DFT results

## NiCu10Al3 (P3m1), at 8 GPa
PBEsol results
remark: doubtful
density of states within about 0.4 eV of the Fermi level: 0.392 states/eV per atom

## NaLiCuF6 (P-31c)
PBEsol results
remark: doubtful: the average over energy may be far from the value at the Fermi level itself, and can even change the other way
density of states within about 0.4 eV of the Fermi level: 0.350 states/eV per atom

## ZrW3S5Te3 (P3m1)
rev-vdW-DF2 results
density of states within about 0.4 eV of the Fermi level: 0.295 states/eV per atom

## MnFe2Al4 (R-3m), at 20 GPa
PBEsol results
remark: doubtful
density of states within about 0.4 eV of the Fermi level: 0.442 states/eV per atom
largest spin moment on one atom: 2.598 μB

## LuAu2 (P6/mmm)
r2SCAN results
density of states within about 0.4 eV of the Fermi level: 0.531 states/eV per atom

## Ru2CoNiAl4 (P4/mmm), P4/mmm order with 100% unlike pairs
vdW-DF2 results
density of states within about 0.4 eV of the Fermi level: 0.344 states/eV per atom

## SrLaCu2Ge12 (I4/mmm), -0.5% biaxial strain in the (100) plane
r2SCAN results
density of states within about 0.4 eV of the Fermi level: 0.375 states/eV per atom
energy relative to the unstrained cell: 0.324 meV/atom
mean in-plane stress, positive in tension: -0.354 GPa

## TaTcIrAl (P-43m)
LAK results
density of states within about 0.4 eV of the Fermi level: 0.171 states/eV per atom
energy relative to the F-43m order: 48.30 meV/atom

## Ti3Co2Si3 (Cmcm), +1.2% uniaxial strain along [010]
PBEsol results
density of states within about 0.4 eV of the Fermi level: 0.787 states/eV per atom
energy relative to the unstrained cell: 1.042 meV/atom
uniaxial stress, positive in tension: 2.386 GPa

## Ga2Al6P6BiSb (Cm), at 0.5 GPa
r2SCAN results
remark: doubtful: the average over energy may be far from the value at the Fermi level itself, and can even change the other way
density of states within about 0.4 eV of the Fermi level: 0.071 states/eV per atom

## Sr3MnFeO7 (I4mm)
r²SCAN+rVV10 results
density of states within about 0.4 eV of the Fermi level: 0.105 states/eV per atom
spin polarisation near the Fermi level: 53.41 %
largest spin moment on one atom: 3.143 μB

## Y7Ir2Te2 (Imm2), +1.5% biaxial strain in the (010) plane
r2SCAN results
density of states within about 0.4 eV of the Fermi level: 0.744 states/eV per atom
energy relative to the unstrained cell: 4.194 meV/atom
mean in-plane stress, positive in tension: 1.625 GPa

## Pd2Ni2SnGe (C2/m)
HISS results
density of states within about 0.4 eV of the Fermi level: 0.170 states/eV per atom

## Sn2Si11C (Imm2)
v2-sregTM results
density of states within about 0.4 eV of the Fermi level: 0.123 states/eV per atom

## Co6NiTa2V2 (P3m1), -4.5% biaxial strain in the (0001) plane
r²SCAN+rVV10 results
density of states within about 0.4 eV of the Fermi level: 0.737 states/eV per atom
energy relative to the unstrained cell: 82.37 meV/atom
mean in-plane stress, positive in tension: -24.94 GPa

## MgTiRh4Zn2 (P4/mmm), P4/mmm order with 100% unlike pairs
PBEsol results
density of states within about 0.4 eV of the Fermi level: 0.425 states/eV per atom

## CmPd3 (Pm-3m)
PBEsol+SOC results
density of states within about 0.4 eV of the Fermi level: 0.748 states/eV per atom
largest spin moment on one atom: 6.405 μB
largest orbital moment on one atom, in size: 0.048 μB

## Ir3Rh3Pt2Al8 (Fmm2), Fmm2 order with 57% unlike pairs
r²SCAN+SOC results
density of states within about 0.4 eV of the Fermi level: 0.261 states/eV per atom

## Ti2NiF9 (P-3m1)
r2SCAN results
density of states within about 0.4 eV of the Fermi level: 0.296 states/eV per atom
spin polarisation near the Fermi level: 90.83 %
largest spin moment on one atom: 1.775 μB

## MgCoNi3O8 (R-3m), +3% biaxial strain in the (11-20) plane
LDA results
density of states within about 0.4 eV of the Fermi level: 0.689 states/eV per atom

## WSn3S4Se4 (R3m)
r2SCAN results
density of states within about 0.4 eV of the Fermi level: 0.395 states/eV per atom

## C14 YOs2 (P63/mmc)
PBEsol results
density of states within about 0.4 eV of the Fermi level: 0.931 states/eV per atom

## Hf3TaAl2C2 (P-3m1), P-3m1 order with 17% unlike pairs
v2-sregTM results
density of states within about 0.4 eV of the Fermi level: 0.309 states/eV per atom

## InHBrI (P3m1)
r²SCAN+D3(BJ) results
density of states within about 0.4 eV of the Fermi level: 0.250 states/eV per atom

## Ta2Hf3CrN6 (C2/m)
r2SCAN results
density of states within about 0.4 eV of the Fermi level: 0.349 states/eV per atom

## Ba2CoAuN2 (Pmmm)
r2SCAN results
density of states within about 0.4 eV of the Fermi level: 0.338 states/eV per atom
largest spin moment on one atom: 1.547 μB

## CeNiAlSi3 (Cmcm)
optB88-vdW+SOC results
density of states within about 0.4 eV of the Fermi level: 0.890 states/eV per atom

## Zr4NiPt3Ge4 (Pm)
PBEsol results
remark: doubtful: the average over energy may be far from the value at the Fermi level itself, and can even change the other way
density of states within about 0.4 eV of the Fermi level: 0.332 states/eV per atom

## ordered WVSe1.5Te2.5 (P3m1)
rev-vdW-DF2 results
density of states within about 0.4 eV of the Fermi level: 0.367 states/eV per atom
spin polarisation near the Fermi level: -19.10 %
largest spin moment on one atom: 0.815 μB

## Cu6MgGe (Amm2)
LDA results
density of states within about 0.4 eV of the Fermi level: 0.288 states/eV per atom

## NpSn3 (Pm-3m), +1.5% biaxial strain in the (001) plane
HSE06 results
density of states within about 0.4 eV of the Fermi level: 0.508 states/eV per atom
largest spin moment on one atom: 3.918 μB
experiment: unstrained NpSn3 (AuCu3 type, Pm-3m): ordered moment 0.3 μB (for Np, Mössbauer resonance)

## Ta3Pb (I-42m)
PBEsol results
density of states within about 0.4 eV of the Fermi level: 0.594 states/eV per atom